an O vacancy with added S near the interface of amorphous SiO2 on amorphous InGaZnO4 (model 2), 0.4 Å into the amorphous SiO2 from interface 1 / r²SCAN (remark: one site in one model; includes a wider rearrangement of the stack; not checked against measurements) / Eb(S) at constant q = +2 (vs. free S atom, Eb > 0 means bound) 3.45 eV / Eb(S) at constant q = +1 (vs. free S atom, Eb > 0 means bound) 3.89 eV / Eb(S) at constant q = 0 (vs. free S atom, Eb > 0 means bound) 4.45 eV / energy gain on capture of a free S atom (positive if bound), Fermi level at the a-InGaZnO₄ valence band maximum 3.45 eV / binding energy of S relative to a free S atom (positive if bound), Fermi level at midgap of amorphous InGaZnO₄ 4.45 eV / detachment energy of sulfur as a free atom when the Fermi level lies at the conduction band edge of amorphous InGaZnO₄ 4.45 eV
O vacancy with added S near the amorphous HfO₂/amorphous InGa₃Zn₂O₈ interface, d_int = 0.7 Å (in a-InGa₃Zn₂O₈, from interface #1) / HISS (remark: one site in one model; a nearby site is lower; a lower state of another sort isn't counted; a lower structure may be missing; includes a wider rearrangement of the stack; not checked against measurements) / Eb(S) at constant q = +2 (vs. free S atom, Eb > 0 means bound) 2.62 eV / energy gain on capture of a free S atom (positive if bound), Fermi level at the a-InGa₃Zn₂O₈ valence band maximum 8.58 eV / binding energy of S relative to a free S atom (positive if bound), Fermi level at midgap of amorphous InGa₃Zn₂O₈ 4.77 eV
O vacancy with added S near the interface of SiO2 on Si3N4, d_int = 0.2 Å (in a-Si₃N₄, from interface #1) / r²SCAN (remark: one site in one model; the carrier is trapped on other atoms nearby; not checked against measurements) / detachment energy of sulfur as a free atom when the Fermi level lies at the conduction band edge of amorphous Si₃N₄ 3.55 eV
an O vacancy with added S near the interface of amorphous Al2O3 on amorphous InGaZnO4, 0.2 Å into the amorphous InGaZnO4 from interface 1 / HISS (remark: one site in one model; a lower structure may be missing; not checked against measurements) / Eb(S) at constant q = +2 (vs. free S atom, Eb > 0 means bound) 2.12 eV
O vacancy with added S near the amorphous HfO₂/amorphous InGaZn₄O₇ interface, d_int = 0.2 Å (in a-HfO₂, from interface #1) / r²SCAN (remark: one site in one model; not checked against measurements) / Eb(S) at constant q = 0 (vs. free S atom, Eb > 0 means bound) 5.70 eV
an O vacancy with added S near the interface of amorphous Al2O3 on amorphous InGaZn4O7, 0.2 Å into the amorphous Al2O3 from interface 1 / HSE (remark: one site in one model; not checked against measurements) / Eb(S) at constant q = 0 (vs. free S atom, Eb > 0 means bound) 4.56 eV